Crystal; Space group; System; experimental value; Theory; Remark; Result
InGa3Sb4; #215; ε_biax = -0.75% in the (111) plane; unstrained Ga0.75In0.25Sb (alloy, F-43m): band gap 0.5 eV (polycrystal, 300 K, electrical and optical); B3LYP; doubtful: the run may have ended in a false, metastable or unconverged electronic or spin state; calculated band-gap energy 0.63 eV
diarsenic tritelluride; -; 2D sheet; -; PET-OMAD-S (machine-learned potential); -; mean in-plane stiffness (2D Young's modulus) 27.24 N/m
PbSnP2; R3m; -; -; PBE+D3; -; ΔE_f 0.09 eV per atom
SnTiO3; #74; -; -; DFT (PBE); -; "shear modulus (VRH average) 73.34 GPa; Young's modulus E in the Hill approximation 189.8 GPa; Poisson's ratio (Hill) 0.294; longitudinal sound speed in the polycrystalline material 6.578 km/s; aggregate shear-wave velocity V_S 3.553 km/s"